DFT results

| Crystal | Symmetry | System | expt. | Functional | Remark | Result |
|---|---|---|---|---|---|---|
| half-Heusler MgCuSn | - | lithium atom occupying a magnesium lattice site, substitution level 1/8 | - | AM05 | doubtful: it includes the strain energy of another functional's geometry | substitutional energy 0.20 eV |
| monoclinic ordered In0.25Ga0.75Se | P2_1/m | - | - | HSE06@PBE | - | calculated band gap 1.47 eV |
| hexagonal SiC | P6_3mc | with +4.5% equibiaxial strain applied parallel to (0001) | unstrained SiC (4H, P63mc): band gap 3.3 eV | DFT-r2SCAN | - | calculated widest band gap in the vicinity of the Fermi level 2.142 eV; calculated electronic gap between occupied and empty levels 2.142 eV |
| monoclinic Ga2AlAs3 | Pm | - | - | PET-OMat-S (machine-learned potential) | - | heat of formation -0.38 eV atom⁻¹ |